Calculated properties

With PBEsol, we obtain for AlAuYLi (space group #216) a harmonic mean of the directional hole effective masses of 0.343 m_e, an arithmetic mean of the Voigt and Reuss shear moduli of 45.50 GPa, a Hill-averaged Young's modulus of 116.5 GPa, a c11 of 133.0 GPa and a c12 of 66.32 GPa. With vdW-DF2, we obtain for Zn2MgSSe2 (space group #36) a calculated electronic band gap of 1.59 eV. Calculations on Ba3Mg3SbAs2H3 (space group R3) with PBEsol (remark: without LO-TO splitting) yield a top zone-centre optical mode of 915 cm^-1. With r2SCAN+rVV10, we obtain for NiPdGeSi (space group #26) a density of states within about 0.2 eV of the Fermi energy of 0.268 states/eV per atom.